{"formula": "amorphous InGaZnO4 of low density (5.24 g/cm³)", "case": "O atom (bonded to 2 Ga and 1 Zn at 1.81 to 1.99 Å), defect-free, quenched sample 4", "xc": "LAK on r2SCAN geometries", "remark": "such values missed their lab check; a learned potential made the glass", "quadrupole coupling C_Q of ¹⁷O [MHz]": 4.67}
{"formula": "La atom inserted into amorphous Al2SiO5", "case": "charge state 0, averaged over the lowest-energy site in each cell", "xc": "DFT-r2SCAN", "remark": "not checked against measurements; a learned potential made the glass; charge or spin leaves the guest in some cells", "solution energy (against bulk La) [eV]": -0.94, "solution energy (against a free La atom) [eV]": -4.87}
{"formula": "monoclinic ZrO2(-111), hydroxylated (4.5 bridging OH per nm²)", "case": "reaction Zr(NMe2)4 → Zr(NMe2)3* + NMe2* (Zr(NMe2)4 = tetrakis(dimethylamido)zirconium) at a full inhibitor layer of (dimethylamino)trimethylsilane (bound by SiMe3(NMe2) + H* → SiC3H9* + C2H7N; 3.0 per nm²), A = 1.33 nm², P = 10 Pa", "xc": "transition-state theory on rev-vdW-DF2//r2SCAN+rVV10", "remark": "not checked against measurements; a higher saddle may lie on the way; from a constrained structure, not a true saddle; with estimated vibrations", "Arrhenius activation energy of the reaction from the adsorbed state (250 °C) [eV]": 3.77, "log10 of the rate constant of the reaction from the adsorbed state in s⁻¹ (250 °C)": -29.5, "log10 of the reaction probability per collision (250 °C)": -43.5}
{"formula": "Al3Pt2", "sg": "P-3m1, No. 164", "case": "random substitution of aluminum by platinum, defect-to-lattice-site ratio 6.0:100, corresponding to 10% of the aluminum positions", "xc": "DFT-PBEsol", "density [g/cm³]": 10.8, "volume change from the perfect crystal with as many sites (uncertain by 0.5 points or more) [%]": 0.8}